Computed values

Calculations on La3GaBr3 (space group Pm-3m) with linear response in PBEsol yield a λe-ph of 0.14.

Calculations on Zr2TcH2 (space group I4/mmm) with linear response in r2SCAN yield a λe-ph of 0.39.